Computed values

1. Te-site-doped ZnTe (F-43m) with 5.6×10²⁰ As atoms per cm³ (3.12% of that sublattice), periodic array of neutral dopants, at the undoped r2SCAN+rVV10 lattice, no spin-orbit coupling: LAK on r2SCAN geometries (remark: not checked against measurements) hole Fermi energy (Ev − EF) with the acceptors replaced by host atoms and their holes compensated by jellium 0.161 eV
2. AlP (F-43m) with Be on 6.25% of the Al sites (1.5×10²¹ cm⁻³), periodic array of neutral dopants, at the undoped r2SCAN lattice, no spin-orbit coupling: r²SCAN (remark: not checked against measurements) rigid-band EV − EF of the undoped host at the same hole density 0.207 eV, DOS at the Fermi level in the rigid-band approximation (undoped host, same hole density) 1.1e+22 per eV per cm³